Compound  System  Method  Remark  Result
CH₃CCH₃ adsorbed on the Al/Cu-terminated (001) surface of η2-CuAl, indexed with b < c < a  -  r2SCAN+rVV10//rev-vdW-DF2  the same calculation in rev-vdW-DF2 missed its lab check  reaction energy of formation from gaseous CH₄ and gaseous H₂ 2.51 eV
initially bare rutile TiO2(110), after adsorbing 5.2 HBr per nm²  1.15 nm² cell  HSE06//r2SCAN+rVV10  a rebuilt layer, which a real surface needn't reach; sensitive to the slab's thickness  highest occupied state of the slab's upper half relative to the vacuum level -7.35 eV; LUMO level of the upper half of the slab relative to vacuum -5.26 eV